HSE06+D3 gives C₂₀H₁₆Br₂ in P-1, No. 2 (at 6 GPa) a theoretical band gap of 3.63 eV.
HSE06 hybrid DFT gives Au₂Ba₂LuTe₆Y in C2/m, No. 12 a theoretical band gap of 1.13 eV.
vdW-DF3-opt1 predicts that Al₃Cu₁₀Ni in P3m1, No. 156 (at 8 GPa) has a theoretical band gap of 0.00 eV.
PBEsol+D3(BJ) gives Li12As2BiP in Imm2 (-2.4% uniaxial strain along [010]) a theoretical band gap of 0.31 eV.
r2SCAN50 predicts that AgCuZnSiS4 in I-4 has a theoretical band gap of 5.17 eV.
GW (G₀W₀@PBE) predicts that As₃CdCsO₆ in R3, No. 146 has a theoretical band gap of 4.22 eV.
TASK gives Cu₂KO₄P in I-42m, No. 121 a theoretical band gap of 1.35 eV.
r2SCAN meta-GGA gives Ca2Pt4AgSb3 in P-4m2 a theoretical band gap of 0.00 eV.
M06-SX gives NbO₆VZn in Cm, No. 8 a theoretical band gap of 4.61 eV.
evGW0@r2SCAN gives CsNa2TaSe3O in Cm a theoretical band gap of 4.76 eV.
HSE06 hybrid DFT gives Ta3Ni4 in I4/mmm (-1.6% biaxial strain in the (110) plane) a theoretical band gap of 0.00 eV.
HSE06 hybrid DFT predicts that Mg₃MnO₄ in Pmmm, No. 47 (-1.6% (010) biaxial strain) has a theoretical band gap of 3.88 eV.
r2SCAN meta-GGA gives AsBa₄Mg₄O₂P₃ in Amm2, No. 38 (-3% (010) biaxial strain) a theoretical band gap of 0.44 eV.
HSE06 hybrid DFT predicts that Cd4Ag4Bi3Sb in I4mm (on the lattice of Mg4Ag4Bi3Sb) has a theoretical band gap of 0.00 eV.
r2SCAN meta-GGA predicts that Sr3Sb2O8 in R-3m (+2% biaxial strain in the (0001) plane) has a theoretical band gap of 3.24 eV.
HSE06 hybrid DFT gives AlAuNb₆ in Pm-3, No. 200 a theoretical band gap of 0.00 eV.
MS-PBEl predicts that TiCr5Ga2 in P-4m2 (+3% uniaxial strain along [100]) has a theoretical band gap of 0.00 eV.
HSE06 hybrid DFT predicts that CaZnSi in P63/mmc (-0.75% biaxial strain in the (0001) plane) has a theoretical band gap of 0.00 eV.
HISS+SOC predicts that AgGa₅In in P4/mmm, No. 123 has a theoretical band gap of 0.00 eV.
HSE06 hybrid DFT gives bismuth niobate (BiNbO₄) in Cmc2₁, No. 36 a theoretical band gap of 3.72 eV. When BiNbO4 (phase not stated) is measured, the band gap is 2.6 eV.
OFR2 gives K4CdCl6 in R-3c (+3% biaxial strain in the (0001) plane, other dimensions held) a theoretical band gap of 4.07 eV.
HSE06 hybrid DFT gives BaSiZn₂ in Cmcm, No. 63 a theoretical band gap of 0.00 eV.
rSCAN predicts that Br₂FeI₂Li in C2, No. 5 ((001) biaxial strain, ε∥ = +1.5%, ε⊥ = 0) has a theoretical band gap of 1.59 eV.
r2SCAN meta-GGA predicts that C₄Mo₂TaW in P3m1, No. 156 ((0001) biaxial strain, ε∥ = +2%, ε⊥ = 0) has a theoretical band gap of 0.00 eV.
MVS gives AgPSe in Pnma, No. 62 ((001) biaxial strain, ε∥ = +1.6%, ε⊥ = 0) a theoretical band gap of 0.00 eV.
r2SCAN meta-GGA gives BaCuOS in Pmmm, No. 47 (+1.5% [001] uniaxial strain, lateral dimensions fixed) a theoretical band gap of 0.00 eV.
PBEsol+DMFT predicts that MoWAl10 in P312 has a theoretical band gap of 0.00 eV.
HSE06 hybrid DFT gives Pt₂Se₈SnZr in P1, No. 1 (-1% (001) biaxial strain) a theoretical band gap of 1.03 eV.
TPSS predicts that AsSc₄Se₄ in C2/m, No. 12 (constrained to the Sc₄AsTe₄ lattice) has a theoretical band gap of 0.00 eV.
r2SCAN meta-GGA gives O'3-sodium nickelate in C2/m, No. 12 (+0.75% (001) biaxial strain) (remark: doubtful: the gap is so narrow that the bands may be crossed or inverted) a theoretical band gap of 0.13 eV.
MVS predicts that AlAs₃N₃Sb₅ in P3m1, No. 156 has a theoretical band gap of 0.00 eV.
BLYP gives In₂Ir in Fm-3m, No. 225 (constrained to the IrPb₂ lattice) a theoretical band gap of 0.00 eV.